Computed values

formula	system	method	remark	result
N_O near the a-Al2O3/a-InGaZnO4 interface	in the amorphous InGaZnO4, 2.7 Å away from interface 2	HISS	one site in one model; the glass itself may hold the carrier; the defect moves or rebonds away from this site; includes a wider rearrangement of the stack; an unsure charge correction; the same calculation in HSE06 missed its lab check	transition level above valence band of amorphous InGaZnO4 (+4/-1) 2.65 eV
W in place of Ga with additional H near the interface of amorphous SiO2 atop amorphous InGaZnO4 in model 2	in the amorphous InGaZnO4, 1.8 Å away from interface 1	HISS	one site in one model; the glass itself may hold the carrier; the passivant doesn't stay bonded at the defect; includes a wider rearrangement of the stack; an unsure charge correction; not checked against measurements	transition level above valence band of amorphous InGaZnO4 (+4/+2) 3.35 eV; transition level above valence band of amorphous InGaZnO4 (+2/+1) 3.32 eV
In_Hf near the a-HfO2/a-InGaZnO4 interface	0.4 Å from interface 1 in a-HfO2, coordinated by 6 O	hybrid DFT (HSE06)	one site in one model; a metastable level; not converged with the cell's size; this method missed its lab check	transition level above valence band of amorphous InGaZnO4 (0/-1) 1.15 eV; transition level below conduction band of amorphous InGaZnO4 (0/-1) 1.48 eV; transition level above valence band of amorphous HfO2 (0/-1) 0.87 eV; transition level below conduction band of amorphous HfO2 (0/-1) 4.68 eV